Calculated properties

Calculations on Mo$_2$FeCoIr$_4$ in Pmmm, No. 47 ((1,1) superlattice) with r2SCAN meta-GGA yield a mean distance from Co to its 12 nearest neighbours of 2.677 Å.
With PET-OMat-S (machine-learned potential), we obtain for TaNi$_3$AlGa in Pmmm, No. 47 ((2,2) superlattice) a formation energy of -0.41 eV per atom.
With HSE06 hybrid DFT, we obtain for AgAuIn$_4$ in P$\bar{6}$m2, No. 187 ((3,3) superlattice) (remark: doubtful: differences from other cells or methods may come from unequal k-meshes, smearings or other settings) a density of states within about 0.4 eV of the Fermi level of 0.307 states/eV per atom.
Calculations on VWO4 in P21/m (4 + 4 superlattice) with HISS yield a theoretical band gap of 0.00 eV.